Simulation summary

1. ottemannite tin sesquisulfide: perturbation theory (r²SCAN) high-frequency dielectric constant used as input to AMSET 8.6
2. Ag2 Cd1 S3 Si1 Te1 (Cm, No. 8): perturbation theory (r²SCAN) high-frequency dielectric constant used as input to AMSET 6.7
3. Cd1 Mg2 Se3 (Cc, No. 9): perturbation theory (r²SCAN) high-frequency dielectric constant used as input to AMSET 4.8
4. As1 Ca1 Li1 (Pnma, No. 62): perturbation theory (r²SCAN) high-frequency dielectric constant used as input to AMSET 7.9
5. BaPo (barium polonide) (Fm$\bar{3}$m, No. 225): perturbation theory (r²SCAN) high-frequency dielectric constant used as input to AMSET 6.0
6. Ba4In2Te2Se5 (P4/mbm): perturbation theory (r²SCAN) high-frequency dielectric constant used as input to AMSET 6.2
7. MgCN$_2$ (magnesium cyanamide) (R$\bar{3}$m, No. 166), temperature: 900, bands: hse06, carriers: holes, doping: 19: perturbation theory (r²SCAN) high-frequency dielectric constant used as input to AMSET 3.2
8. ZnSb$_2$O$_6$ (zinc antimonate) (P4$_2$/mnm, No. 136): perturbation theory (r²SCAN) high-frequency dielectric constant used as input to AMSET 4.2
9. orthorhombic Sr2Si (Pnma): perturbation theory (r²SCAN) high-frequency dielectric constant used as input to AMSET 12.4
10. Lu2UO6 (P321), temperature: 900, bands: hse06, carriers: electrons, doping: 19: perturbation theory (r²SCAN) high-frequency dielectric constant used as input to AMSET 4.4
11. F2 K1 Mg2 Na1 O10 Si4 (C2/m, No. 12): perturbation theory (r²SCAN) high-frequency dielectric constant used as input to AMSET 2.4
12. Cu2CdSiTeS3 (Cm): perturbation theory (r²SCAN) high-frequency dielectric constant used as input to AMSET 7.7